monoclinic HgMg$_2$PbTe$_4$ [P2/m, #10]; r²SCAN; mean distance from Mg to its 6 nearest neighbours: 3.007 Å